Calculations on the etch step (*O)SiF3 + HBr(g) → *OH + SiBrF3(g) (HBr breaking the last Si-O back bond; once the site has reacted with 1 HF) on α-quartz SiO2(0001) with 9.7 geminal silanols per nm² (1.44 nm² cell) with RPBE//r2SCAN+rVV10 (remark: r2SCAN+rVV10 missed its lab check on barriers) yield an Ea (from the adsorbed state) of 1.72 eV, a barrier height relative to the separated reactants of 1.81 eV, a reverse activation barrier with respect to the adsorbed final state of 2.04 eV and an overall activation energy (maximum energy rise from any state to any later state, desorption included) of 1.81 eV. Calculations on gaseous (CH3)2CHNHC(CH3)2 with ωB97M-V//ωB97X-D3(BJ) (remark: not checked against measurements; the ion is at best metastable) yield an adiabatic electron affinity Eea of -0.17 eV. Calculations on a Si dangling bond back-bonded to three Si atoms near the interface of a Si(001)/SiO2/ZrO2 stack (0.7 Å into the silicon from its lower (001) interface with SiO2 (interface 4)) with HSE06 (remark: one site in one model; this method missed its lab check) yield a Fermi contact coupling of 29Si at the atom carrying the most spin, charge state 0 of -262.2 MHz. Calculations on the reaction CH3C(CH3)CHC(CH3)CH3* → Hdmpd* + H* on Ru(10-11) (Hdmpd: 2,4-dimethyl-1,3-pentadiene) with optB88-vdW//rev-vdW-DF2 (remark: the same calculation in rev-vdW-DF2 missed its lab check) yield a forward barrier Ea,fwd, referenced to the adsorbed reactant of 0.13 eV. Calculations on the reaction Al(N(CH3)2)3* + CoCl2* → Al(N(CH3)2)3Cl* + CoCl* on Al/Co-terminated CoAl(110) with harmonic transition-state theory on r2SCAN+rVV10//rev-vdW-DF2 (remark: the same calculation in rev-vdW-DF2 missed its lab check on barriers; the energy of spin polarization is rev-vdW-DF2's; may be too high, as its change with spin is borrowed; the barrier may be far too high, as the path may not begin at the reactant's lowest pose; the slab's lower magnetic state isn't used) yield a log10 of the forward rate coefficient in s⁻¹ per surface site at 200 °C, for unit coverages of the reactants of -1.4, a log10 of the forward rate coefficient in s⁻¹ per surface site at 300 °C, for unit coverages of the reactants of 1.0 and a log10 of the forward rate coefficient in s⁻¹ per surface site at 400 °C, for unit coverages of the reactants of 2.7. With r2SCAN+rVV10, we obtain for the reaction SiMe3(OMe) → SiMe3* + OMe* (SiMe3(OMe) = methoxytrimethylsilane) on amorphous Al2O3 with 7.2 OH per nm² (1.11 nm² cell) (remark: one patch of a glass that a learned potential made; the slab has a lower form) a dTS(Si–O) of the bond formed in the reaction of 1.81 Å, a dTS(O–Al) of the bond formed in the reaction of 1.78 Å, a Si–O separation at the saddle point for the bond that breaks of 2.33 Å and a lower bound on ν_imag of the transition state of 61 1/cm. With optB88-vdW//rev-vdW-DF2, we obtain for the decomposition of surface-bound SiH2F to surface-bound SiHF and hydrogen adatom on Rh(211) (remark: the same calculation in rev-vdW-DF2 missed its lab check; a bond is so stretched that an adsorbate may be little more than its pieces) a forward barrier Ea,fwd, referenced to the adsorbed reactant of 0.00 eV. With LAK on r2SCAN+rVV10 geometries, we obtain for 2H-WSe2 (P63/mmc) with As on 1.56% of the Se sites (5.0×10²⁰ cm⁻³) (bulk layered crystal, periodic array of neutral dopants, at the undoped r2SCAN+rVV10 lattice, no spin-orbit coupling) (remark: the same calculation in HSE06 missed its lab check) a calculated Δ(EC − EV) of the pristine host with the same density p of jellium-compensated holes of 0.001 eV. With HSE06 ΔSCF on r2SCAN geometries, we obtain for a Zn atom (neighbours O at 1.92, 1.97, 1.98 and 2.17 Å; nearest metal In at 2.91 Å) in amorphous mixed oxide of indium, gallium and zinc in the atomic proportions 5:1:3 (quenched sample no. 4, free of defects) (remark: not checked against measurements; a learned potential made the glass) an EB(Zn 2p) − ⟨EB(Zn 2p, defect-free film)⟩ of 0.58 eV. With PBEsol on HSE06 geometries, we obtain for B_Si in Si2N2O in No. 36 (charge +1, spin 1, about C1 symmetry, nucleus: Si with 1 O at 1.61 Å and 3 N at 1.69 to 1.80 Å, 4.28 Å from the atom with the most spin) (remark: the isotropic part lacks core polarization) a ²⁹Si isotropic hyperfine coupling constant of 7.88 MHz and an axial spin-dipolar term b of the ²⁹Si A-tensor (A∥ = a_iso + 2b) of -0.10 MHz. With G₀W₀@r2SCAN + r2SCAN relaxation energies, we obtain for Ti_i in ferroelectric orthorhombic HfO2 (remark: a lower state may be missing; less sure for a partly filled d or f shell; the host's gap may be too narrow; not converged with the cell's size; not checked against measurements) a (2−/0) transition level above the valence band of 5.70 eV. With B3LYP-D4/C-PCM, we obtain for the first transition state in the aqueous oxidation of the Ge-H bond of Ge(SiH3)F2-H (a cluster model of SiGe) by peracetic acid (3 further explicit waters, etchant at 1 mol/L, multistep oxidation; at this point: Ge-O forms and H transfer) a Ge–H distance to the leaving group of 1.530 Å, a magnitude of the imaginary frequency ν‡ of 461 1/cm, a length of the forming Ge–O bond of 2.258 Å and an angle between the incoming and leaving groups at the reaction center of 80 degrees.